[r²SCAN] CuPt2Co(11-20) (space group R3m, No. 160), 4.0 Å thick layer: maximum local spin moment = 2.195 Bohr magnetons
[r²SCAN+rVV10] InCr2Cl6(11-20) (space group P-31m, No. 162), 12.4 Å thick layer: maximum local spin moment = 3.497 Bohr magnetons